Q: What does r²SCAN+rVV10 give for HfBeSi (space group I4_1md, tetragonal)?
A: The mass per unit volume is 8.53 g/cm³, the ΔE vs. competing phases is 7 meV per atom, the cohesive energy per atom is 5.82 eV/atom and the N(EF) is 0.06 per eV per atom.

Task: estimate the r2SCAN result for NaYAg3Sc3Se8 (space group R-3m, rhombohedral).
Answer: formation energy per atom -1.42 eV/atom

When Pb2O3 (P21/c) is measured, the formation enthalpy is -491.7 kJ/mol (298 K).
Task: estimate the HSE06 result for lead sesquioxide (space group P2_1/c, monoclinic).
Answer: formation energy per atom -0.87 eV/atom

Task: estimate the r2SCAN result for V2BeB5 (space group Cm).
Answer: bulk elastic modulus 239 GPa

Q: What does HSE06 give for Sr3PbSeS3 (space group P4/mmm, tetragonal)?
A: The calculated smallest direct gap is 1.61 eV.

Q: What does G0W0@r²SCAN give for molybdenum trioxide (space group Pmc2_1, orthorhombic) (gap: G0W0)?
A: The calculated smallest direct gap from G₀W₀, neglecting the electron–hole interaction is 3.59 eV.

Q: What does r²SCAN+rVV10 give for Tl3GeTe3 (space group R-3)?
A: The formation energy per atom is -0.25 eV/atom.

Q: What does r2SCAN give for the (010) surface of LaYNb2O2N4 (space group Pmc21)?
A: The γ_surf is 1.18 J m⁻².

Task: estimate the r2SCAN result for ZnAl2SnN4 (space group I-42m).
Answer: low-frequency dielectric constant 9.5

Q: What does r²SCAN+rVV10 give for CdZnSb4 (space group P2_1/c, monoclinic)?
A: The net magnetization is 0.00 μ_B/atom.

Task: estimate the r2SCAN result for half-Heusler ScPtSb.
Answer: mass per unit volume 9.37 g/cm³ and ΔE vs. competing phases -268 meV per atom

Q: What does r2SCAN give for MgSn2F6 (space group Pmn2_1, orthorhombic)?
A: The electronic dielectric permittivity εel (r2SCAN meta-GGA) is 2.89.

Task: estimate the r²SCAN+U result for chromium borate (space group R-3c, rhombohedral).
Answer: bulk elastic modulus 214 GPa

Q: What does r2SCAN give for the (110) surface of CaTi2O4 (space group Cmcm)?
A: The work function is 2.22 eV.

Task: estimate the r2SCAN result for NiCuAl4 (space group P4/mmm, tetragonal).
Answer: mass per unit volume 4.15 g/cm³, ΔE vs. competing phases 40 meV per atom, cohesive energy per atom 4.16 eV/atom and N(EF) 0.35 per eV per atom

Task: estimate the derived from HSE06, and from the Bethe-Salpeter equation (on r²SCAN's bands, from G0W0's gap), with any spin-orbit correction result for Ca7Ge4Cl28 (space group P-1, triclinic).
Answer: first bright exciton energy with spin-orbit correction 5.03 eV

Task: estimate the r2SCAN result for MgHf5TiNbCo7Sb8 (space group R3m).
Answer: formation energy per atom -0.60 eV/atom

Q: What does r2SCAN give for Ca2Y2OsIr7 (space group R3m, rhombohedral)?
A: The formation energy per atom is -0.64 eV/atom.

Task: estimate the fully quasi-harmonic phonons in HSE06 (with r²SCAN's k-mesh correction) result for spinel zinc cobaltite.
Answer: average linear thermal expansion coefficient at 300 K (HSE06, full QHA) 4.8 ppm/°C

Task: estimate the phonons alone in r²SCAN, at 300 K result for Na2BaO (space group P4/nmm, tetragonal) (spin-orbit: if heavy).
Answer: phonon-limited electrical resistivity at 300 K (r2SCAN, including any spin-orbit correction) 10.08 micro-ohm cm and r2SCAN electron mean free path at 300 K, including any spin-orbit correction 27.3 nm

Task: estimate the r²SCAN+U result for AlMoO4 (space group Cmmm, orthorhombic).
Answer: bulk elastic modulus 246 GPa

Task: estimate the r²SCAN+rVV10 result for Cu2AuTaTe4 (space group P-42m, tetragonal) (temperature: 300).
Answer: lattice thermal conductivity along the most conductive direction at 300 K (BTE, r2SCAN) 3.35 W m⁻¹ K⁻¹, direction-averaged phonon thermal conductivity of the isotopically pure crystal at 300 K from the Boltzmann transport equation with r2SCAN 3.25 W m⁻¹ K⁻¹, τ_4ph⁻¹/τ_tot⁻¹ for heat-carrying modes (r2SCAN-BTE, T = 300 K) 9.2 %, r2SCAN BTE mean free path Λ50 at 50% thermal conductivity accumulation at 300 K 120.5 nm, lattice thermal conductivity κa at 300 K from r2SCAN BTE calculations 3.35 W m⁻¹ K⁻¹ and lattice thermal cond. κ_latt ∥ b (T = 300 K, r2SCAN, Boltzmann eq.) 3.35 W m⁻¹ K⁻¹

Task: estimate the r²SCAN, with HSE06's ε∞ result for LiNbO3-type nickel titanate.
Answer: highest optical phonon frequency for q → 0 including the nonanalytic term 809 1/cm and Δn(0) 1.05

Q: What does HSE06 give for indium sulfide iodide (space group Pnma, orthorhombic)?
A: The calculated band gap Eg is 2.20 eV.